ordered Ba₀.₅Ca₀.₅Ga₂O₄ (Imm2) by the RPA on formation and cohesion (on PBEsol's orbitals) → E_coh (RPA) 4.83 eV per atom, compound formation energy from RPA total energies -2.47 eV per atom
NaCdIn (P-6m2) by the RPA on formation and cohesion (on PBEsol's orbitals) → E_coh (RPA) 1.57 eV per atom